| compound | symmetry | system | theory | remark | result |
|---|---|---|---|---|---|
| process CF(g) + e⁻ → C⁺(g) + F(g) + 2e⁻ | - | - | CCSD(T)//ωB97X-D3(BJ) | not checked against measurements | thermochemical threshold energy at 0 K 16.81 eV |
| Ruddlesden-Popper form of Ba<sub>3</sub>Hf<sub>2</sub>O<sub>7</sub> | - | SG I4/mmm, stress = 0, ideal RP axes a ≤ b | LDA | this method missed its lab check | lattice constant a 4.124 Å; lattice constant b 4.124 Å; lattice constant c 21.445 Å; volume per formula unit 182.32 Å³ |
| CoSi2 | Fm-3m | free-standing 1.23 nm thick (111) film, 12 atomic layers, both faces Si-terminated and cut 0.77 Å above the next Co layer, with 8.2 O atoms/nm² adsorbed in an ordered layer on the top face, 300 K, current along [10-1] | r2SCAN | not checked against measurements | ballistic conductance per width (Fermi level shifted by -0.2 eV) 12.5 G₀/nm; ballistic conductance per width (Fermi level shifted by -0.1 eV) 12.3 G₀/nm; ballistic conductance per width (Fermi level shifted by +0.1 eV) 12.0 G₀/nm; ballistic conductance per width (Fermi level shifted by +0.2 eV) 11.1 G₀/nm |
| amorphous In-Ga oxide (In:Ga = 1:1) | - | O atom (bonded to 2 In and 1 Ga; 2.72 Å from the defect) at interstitial H (charge -1; as H on metal; nearest metals In at 1.8 Å, Ga at 2.3 Å, Ga at 2.9 Å, In at 3.0 Å and Ga at 3.2 Å) | r2SCAN | such values missed their lab check; a learned potential made the glass; usually not the lowest form at this charge | quadrupole coupling C_Q of ¹⁷O 5.02 MHz; field-gradient asymmetry η 0.81 |
| perovskite SrTiO3 with 1 Ba for Sr in 4 formula units | - | (110) film at +2% biaxial strain, space group Pm | LDA | not checked against measurements; for one orientation of the dopants | strain energy relative to the stress-free cell 46.9 meV per formula unit; mean in-plane stress (positive if tensile) 6.1 GPa |
| gas-phase reaction Al(CH3CH(CH3)O)(CH3)2 → Al(CH3)2 + CH3CH(CH3)O | - | - | ωB97M(2)//PBE0-D3(BJ) | not checked against measurements | reaction enthalpy at 298 K 497.7 kJ/mol |
| monoclinic β-Ga<sub>2</sub>O<sub>3</sub> (C2/m) with 8.33% of the Ga atoms replaced by Ge (3.2×10²¹ cm⁻³) | - | periodically repeated neutral dopants, site with 4 O neighbors and point symmetry m, r2SCAN lattice constants of the pristine host, no SOC | HSE06 on r2SCAN geometries | not checked against measurements; another form is close in energy, and other methods may prefer it | band velocity relative to the undoped band's (corrected for the array's band folding, at the Fermi surface) 1.1; spectral weight kept by the unfolded band (at the Fermi surface) 82 %; share of the band on Ge (at the Fermi surface) 15 %; share of the band on the replaced atom before doping (at the Fermi surface) 3.6 % |
| amorphous SiO<sub>2</sub> surface with OH at an areal density of 4.1 nm⁻² | - | F atom (in a molecule with no bond to the surface; bonded to Cl; accepting an H bond from O; one of 2 alike) of intact adsorbed ClF3, at a coverage of 0.69/nm² | PBEsol ΔSCF on r2SCAN+rVV10 geometries | not checked against measurements; one small patch, and a learned potential made the glass; the surface is metastable, as it has a lower form | core-level F 1s binding-energy shift (relative to F bonded to Cl in gaseous ClF3, 1.71 Å from its heavy neighbour) -1.48 eV |
| gaseous SiH2(NiPr2) | - | name: (diisopropylamido)dihydridosilicon | ωB97M-V//ωB97X-D3(BJ) | - | Si 3p share of the extra electron's orbital in the relaxed anion 68 %; Si 3s share of the extra electron's orbital in the relaxed anion 18 %; H 1s share of the extra electron's orbital in the relaxed anion 7 %; root-mean-square radius of the extra electron's orbital in the relaxed anion 1.8 Å |
| gaseous Ta(CH3O)5 | - | 10 Pa in 100 Pa of N2 | PBE0-D3(BJ) | not checked against measurements | log10 of the equilibrium fraction of formula units that are monomers (100 °C) -1.8; log10 of the equilibrium fraction of formula units that are monomers (200 °C) -0.1; log10 of the equilibrium fraction of formula units that are monomers (300 °C) 0.0; log10 of the equilibrium fraction of formula units that are monomers (400 °C) 0.0 |
| D022 Al<sub>3</sub>Ti | - | DFT-r2SCAN optimised crystal structure | r2SCAN + Boltzmann transport with a constant mean free path | not checked against measurements | transverse orbital magnetoresistance Δρ/ρ (averaged over three axes, with field times mean free path at 100 T nm) 0.54 %; transverse orbital magnetoresistance Δρ/ρ (averaged over three axes, with field times mean free path at 1000 T nm) 22 %; longitudinal orbital magnetoresistance Δρ/ρ (averaged over three axes, with field times mean free path at 100 T nm) 0.23 %; longitudinal orbital magnetoresistance Δρ/ρ (averaged over three axes, with field times mean free path at 1000 T nm) 8.4 % |
| Si(111) capped by a monolayer of H, one on each topmost Si | - | etch step (*Si)SiF3 + F2(g) → *SiF + SiF4(g) (F2 breaking the last Si-Si back bond; once the site has reacted with 2 HF), 1.15 nm² surface cell | r2SCAN+rVV10 | - | zero-point correction to the reaction energy (from the separated reactants to the separated products) 0.06 eV |
| SiClCH3 adsorbate on the silicon-terminated (112) face of tetragonal-phase MoSi2 | - | - | r2SCAN+rVV10//rev-vdW-DF2 | the same calculation in rev-vdW-DF2 missed its lab check | formation energy (against CH4(g), SiH4(g), HCl(g) and H2(g)) -1.42 eV |
| amorphous 4:2:3 indium-gallium-zinc oxide | - | In atom (bonded to 5 O; 3.22 Å from the defect) at interstitial H (charge -1; as H on metal; nearest metals In at 1.9 Å, In at 1.9 Å, Ga at 2.8 Å, Ga at 2.9 Å and In at 3.2 Å) | HSE06 on r2SCAN geometries | such values missed their lab check, which had only other elements; a learned potential made the glass; usually not the lowest form at this charge | quadrupole coupling C_Q of ¹¹⁵In -242 MHz |
| hydroxylated wurtzite ZnO(0001), with 5.6 bridging OH per nm², after adsorbing 0.9 HCl per nm² | - | 1.08 nm² cell | rev-vdW-DF2//r2SCAN+rVV10 | a rebuilt layer, which a real surface needn't reach; the polar slab has an unscreened field | shift of the vacuum level from the unmodified surface (against the potential deep in the slab) 1.23 eV |
| NiO(100) at zero adsorbate coverage | - | reaction Ni* + Hacac(g) → Ni(acac)* + H* (on O) at a top Ni atom (originally bonded to 5 O), 1.38 nm² surface cell | rev-vdW-DF2//r2SCAN+rVV10 | not checked against measurements | reaction energy of the ligand's uptake -0.98 eV |
| Pca2_1 Hf<sub>0.5</sub>Zr<sub>0.5</sub>O<sub>2</sub> (001) slab in vacuum (7 cation layers) | - | bulk P ∥ c, alternating Hf/Zr planes, unpassivated, faces labeled by P as cut | r2SCAN+rVV10 | not checked against measurements; the film left that phase as it relaxed, and what it became depends on the search | mean cation Bader charge in cation layer 7 (counted from the polarization's positive face) 2.60 e |
| a-SiC:H (42 at.% H, Si<sub>40</sub>C<sub>44</sub>H<sub>60</sub>) | - | reaction Si-Si + H2 → Si-H + H-Si of one molecule with one Si-Si bond, at one 2.29 Å bond picked for a low transition state, with the attacked Si bonded to 2 C and 2 Si, and the leaving Si to 1 H, 2 C and 1 Si at angles of 94°, 107° and 116° to the bond, at the transition state | r2SCAN+rVV10 | the glass is a bond-switching model; other bonds change too | Bader charge of the attacked Si 1.44 e; Bader charge of the leaving Si 2.19 e; Bader charge of the molecule's attacking H -0.16 e; Bader charge of the transferred H -0.39 e |
| RuCl2(CO)3(ad) + SiCl3(ad) → RuCl(CO)3(ad) + SiCl4(ad) on RuSi(110) (CsCl prototype, Ru/Si termination) | - | - | rev-vdW-DF2 | this method puts whole depositions too far uphill | reaction energy (each species adsorbed separately) 0.92 eV |
| interstitial O in non-crystalline In-Zn oxide of metal ratio In:Zn = 1:2 | - | site that forms a peroxide in charge state 0, with O–In bond lengths of 2.23 and 2.32 Å for one O and 2.19, 2.29 and 2.41 Å for the other | r2SCAN | a learned potential made the glass; not checked against measurements, and a related check on crystals missed; a single hole may be bound too weakly; one site in one model | transition level below conduction band (0/-1) 0.45 eV; transition level below conduction band (-1/-2) 0.71 eV; transition level above valence band (0/-1) 0.66 eV; transition level above valence band (-1/-2) 0.40 eV |
| amorphous InGaZnO<sub>4</sub> (a-InGaZnO<sub>4</sub>) | - | O atom (neighbours Ga at 1.87 Å (which has 4 O), In at 2.07 Å (5 O), In at 2.13 Å (4 O); 3.26 Å from the defect) at an O vacancy (charge 0; the missing O was bonded to 2 In and 1 Ga; nearest metals In at 1.9 Å, In at 1.9 Å, Ga at 3.0 Å, In at 3.1 Å and Ga at 3.5 Å) | HSE06 ΔSCF on r2SCAN geometries | not checked against measurements; a learned potential made the glass | core-level O 1s binding-energy shift (relative to its element's mean in the defect-free film) -0.46 eV |
| biaxially strained (−3.0%) clean Si(001)-(2×1) | - | reaction 2 P (top layer) → P2(g) + a dimer vacancy (desorption of a group V dimer) at the two atoms of one dimer (bare P and bare P), 2.22 nm² surface cell | HSE06-D3(BJ)//r2SCAN+rVV10 | not checked against measurements | reaction energy (to the separated products) 5.05 eV |
| H-covered Ge(111) with one H adsorbed on each first-layer Ge atom | - | recoil ejection of GeH from the surface, single trajectory, recoil energy 7.214 eV, whole GeH group kicked along the outward surface normal, 3 Ge–Ge bonds to the surface, group's Ge atom 1.55 Å below the topmost atom, 1.25 nm² cell, 0 K | r2SCAN molecular dynamics | - | greatest force pulling the GeH back 4.18 eV/Å; rise of the GeH at the greatest force 1.06 Å; angle of its flight from the normal (as the GeH comes clear) 4 degrees; kinetic energy of its lateral motion (as the GeH comes clear) 0.00 eV; kinetic energy of its rotation and vibration (as the GeH comes clear) 0.19 eV; kinetic energy of the slab (as the GeH comes clear) 0.19 eV |
| zinc blende AlN co-doped with 4.17% Mg and 4.17% Sn on the cation sites | - | zero pressure, one Al<sub>44</sub>Mg<sub>2</sub>Sn<sub>2</sub>N<sub>48</sub> SQS | r2SCAN+rVV10 | not checked against measurements | energy relative to the wurtzite phase 55.9 meV per formula unit |
| bare tetragonal W2N(001), of the β-Mo2N type | - | H2 adsorbed, 1.46 nm² supercell | r2SCAN+rVV10 | the adsorbed molecule has a nearly broken bond; the slab has a lower form | change in the cell's dipole moment on adsorption (positive if its positive end points outward) 0.08 e Å; change in work function on adsorption -0.10 eV; zero-point correction to the adsorption energy 0.13 eV; harmonic entropy of adsorption (250 °C, 1 bar) -125 J/(mol K) |
| gaseous GeH2MeCl | - | name: chloro(methyl)germane | ωB97X-D3(BJ) | - | zero-point energy 1.480 eV; lowest harmonic wavenumber 138 cm-1; highest harmonic wavenumber 3176 cm-1 |
| initially bare W(110), after adsorbing 28.3 H per nm² | - | reaction 1/2 H2(g) → H(surface), 0.85 nm² cell | rev-vdW-DF2//r2SCAN+rVV10 | r2SCAN+rVV10 missed its lab check | mean reaction energy (from zero up to this coverage) -0.33 eV; mean reaction energy (from 21.2 per nm² up to this coverage) 0.23 eV |
| the reaction Ti(N(CH3)2)2(NH2)Cl* → Ti(N(CH3)2)2Cl* + NH2* on N/Ti-terminated TiN(100) | - | - | r2SCAN+rVV10//rev-vdW-DF2 | the same calculation in rev-vdW-DF2 missed its lab check | activation barrier from the adsorbed reactant 1.67 eV |
| amorphous In-Ga mixed oxide with a molar In-to-Ga ratio of 1:5 | - | Ga atom (neighbours O at 1.88, 1.88, 1.93 and 1.97 Å; H at 1.69 Å; nearest metal Ga at 2.79 Å; 1.69 Å from the defect) at interstitial H (charge -1; as H on metal; nearest metals Ga at 1.7 Å, Ga at 1.8 Å, Ga at 2.3 Å, Ga at 2.8 Å and In at 3.3 Å) | r2SCAN ΔSCF | not checked against measurements; a learned potential made the glass; usually not the lowest form at this charge; without the cell's charged background, about 0.2 eV higher per unit of positive charge | core-level Ga 2p binding-energy shift (relative to its element's mean in the defect-free film) -0.43 eV |
| amorphous 2:1:1 indium-gallium-zinc oxide | - | O atom (bonded to 2 In and 1 Zn; 2.62 Å from the defect) at interstitial H (charge -1; as H on metal; nearest metals Ga at 1.8 Å, In at 2.1 Å, Zn at 2.6 Å, Zn at 2.7 Å and In at 3.0 Å) | HSE06 on r2SCAN geometries | such values missed their lab check; a learned potential made the glass; usually not the lowest form at this charge | quadrupole coupling C_Q of ¹⁷O 6.38 MHz |
| unpassivated clean InP(110) surface | - | reaction Bi (adatom) + P (top layer) → Bi (top layer) + P (adatom) (an adatom's exchange into the top layer), 1.47 nm² surface cell | transition-state theory on RPBE//r2SCAN+rVV10 | not checked against measurements; a lower path may exist | log10 of the rate constant of crossing the barrier in s⁻¹ (400 °C) 2.8; log10 of the rate constant of crossing the barrier in s⁻¹ (550 °C) 4.6; log10 of the rate constant of crossing the barrier in s⁻¹ (700 °C) 5.8 |
| amorphous In-Zn mixed oxide with a molar In-to-Zn ratio of 1:1 | - | O atom (bonded to 3 In and 2 Zn; to 2 In and 2 Zn without the defect; 3.73 Å from the defect) at an O vacancy (charge 0; the missing O was bonded to 4 In; nearest metals In at 1.9 Å, In at 2.1 Å, In at 2.2 Å, In at 2.4 Å and Zn at 3.5 Å) | HSE06 on r2SCAN geometries | such values missed their lab check; a learned potential made the glass; it may ionize in a larger cell | quadrupole coupling C_Q of ¹⁷O -2.36 MHz |